crystal; space group; method; result
NpSeI; Pmmn; r2SCAN+rVV10; "depth of the monolayer conduction band minimum below the vacuum level 4.00 eV; monolayer thickness excluding van der Waals radii 6.89 angstrom; layer-to-layer distance in the crystal 8.83 angstrom; shortest distance between atoms in adjacent layers 4.17 angstrom"
Ca2SCl2; R-3m; r2SCAN+rVV10; "depth of the monolayer conduction band minimum below the vacuum level 3.22 eV; monolayer thickness excluding van der Waals radii 6.11 angstrom; single-layer strain on separation from the parent crystal 0.0 %; layer-to-layer distance in the crystal 9.05 angstrom; shortest distance between atoms in adjacent layers 3.76 angstrom"
beryllium telluride; P-3m1; r2SCAN+rVV10; "depth of the monolayer conduction band minimum below the vacuum level 2.63 eV; monolayer thickness excluding van der Waals radii 3.41 angstrom; single-layer strain on separation from the parent crystal 0.0 %; layer-to-layer distance in the crystal 6.98 angstrom; shortest distance between atoms in adjacent layers 4.23 angstrom"
C2H7GdO8S; P-1; r2SCAN+rVV10; "depth of the monolayer conduction band minimum below the vacuum level 2.21 eV; single-layer total magnetization 7 μB per formula unit; monolayer thickness excluding van der Waals radii 7.40 angstrom; layer-to-layer distance in the crystal 7.89 angstrom; shortest distance between atoms in adjacent layers 1.72 angstrom"
YPTeS3; P-1; r2SCAN+rVV10; "depth of the monolayer conduction band minimum below the vacuum level 4.34 eV; monolayer thickness excluding van der Waals radii 6.06 angstrom; layer-to-layer distance in the crystal 7.41 angstrom; shortest distance between atoms in adjacent layers 3.64 angstrom"
SnI2O6F2; P21; r2SCAN+rVV10; "depth of the monolayer conduction band minimum below the vacuum level 3.46 eV; monolayer thickness excluding van der Waals radii 2.60 angstrom; layer-to-layer distance in the crystal 4.93 angstrom; shortest distance between atoms in adjacent layers 2.71 angstrom"
Bi(NO3)(SeO3); C2/c; r2SCAN+rVV10; "depth of the monolayer conduction band minimum below the vacuum level 3.64 eV; monolayer thickness excluding van der Waals radii 6.43 angstrom; layer-to-layer distance in the crystal 7.04 angstrom; shortest distance between atoms in adjacent layers 2.87 angstrom"
mercury(II) orthoborate; R-3c; r2SCAN+rVV10; "depth of the monolayer conduction band minimum below the vacuum level 2.59 eV; monolayer thickness excluding van der Waals radii 0 angstrom; single-layer strain on separation from the parent crystal 0.8 %; layer-to-layer distance in the crystal 2.09 angstrom; shortest distance between atoms in adjacent layers 2.67 angstrom"